DFT results

HSE06 on r2SCAN+rVV10 geometries gives a (001) TiO2/SiO2 SL (anatase) (1 and 1 cation planes in turn, stress-free, space group I-4m2) (remark: not checked against measurements) a calculated bandgap of 3.65 eV.

HSE06 on r2SCAN+rVV10 geometries gives perovskite SrTiO3 with 1 substitutional Sc_Ti and 1 interstitial H in 8 formula units (lowest arrangement found, stress-free, space group P1) (remark: not checked against measurements) a calculated bandgap of 3.47 eV.

DFT (r2SCAN) predicts that vacancy-compensated Be-doped wurtzite Al0.67Sc0.33N (Be on 6.25% of cation sites, vacancies on 2.08% of N sites) (stress-free, one quasi-random Al29Sc16Be3N47 cell) (remark: the same calculation in HSE06 missed its lab check) has a calculated bandgap (counting any defect levels) of 2.54 eV.

HSE06 on r2SCAN+rVV10 geometries gives the 180° domain wall on the (11-20) plane in wurtzite AlP (the armchair inversion boundary, at -3% biaxial strain across the polar axis) (remark: not checked against measurements; small changes of the gap are unreliable) a calculated bandgap (of a single domain, on the supercell's k-mesh) of 2.52 eV, a calculated bandgap (with the walls, on the supercell's k-mesh) of 2.59 eV, a valence-band edge shift with respect to the single domain of -0.04 eV and a CBM relative to the single-domain CBM of 0.04 eV.

DFT (PBEsol) gives monoclinic (P21/c) Hf0.5Zr0.5O2 (clamped to the polar phase's (001) plane at -3% biaxial strain, in its own lowest orientation, one quasi-random Hf16Zr16O64 cell) (remark: not checked against measurements) a calculated bandgap of 3.71 eV.

DFT-LDA predicts that monoclinic P21/c-phase ZrO2 containing Ce on 12.5% of the cation sites, with the dopants filling one cation plane and then the adjacent one, normal to the polar phase's c axis (stress-free, Zr28Ce4O64 cell) (remark: not checked against measurements) has a calculated bandgap (counting any defect levels) of 2.15 eV.

HSE06 on r2SCAN+rVV10 geometries predicts that polar orthorhombic (Pca21) ZrO2 with Sr on 3.12% of the cation sites and compensating vacancies on 1.56% of the O sites ((111) film at +3% biaxial strain, one quasi-random Zr31SrO63 cell, lowest unconstrained path found for polarization reversal in 32 formula units) has a calculated bandgap (at the transition state) of 5.26 eV.

hybrid DFT (HSE06) predicts that monoclinic (P21/c) HfO2 with In on 12.5% of the cation sites and Nb on 12.5% of the cation sites (stress-free, one quasi-random Hf24In4Nb4O64 cell) (remark: not checked against measurements) has a calculated bandgap (counting any defect levels) of 4.48 eV.